compound	space group	method	ΔH_f [eV atom⁻¹]
cubic Cu₄MgSc	F4̄3m, cubic	r2SCAN	-0.2
triclinic GaCl₂F	P1̄, triclinic	r2SCAN+rVV10	-1.9
monoclinic IrYLaO₅	C2/m, monoclinic	r2SCAN	-2.7
rhombohedral RhLi₈S₆	R3̄, rhombohedral	r2SCAN	-1.2
orthorhombic In₂Ge₂S₃	P222₁, orthorhombic	r2SCAN+rVV10	-0.4
monoclinic Ti₂Mg₂Se₅	C2/m, monoclinic	r2SCAN+rVV10	-1.4
orthorhombic IrTa	Cmcm, orthorhombic	r2SCAN	-0.7
Ga2B	C2/m	r2SCAN	0.1
Re2MnB2	P-3m1	r2SCAN	-0.2
orthorhombic AlCo₄Y	Cmmm, orthorhombic	r2SCAN	-0.2
Sr2Mg3O5	C2/m	r2SCAN	-2.9
cubic Bi₄Ni₃Th₃	I4̄3d, cubic	HSEsol	-0.9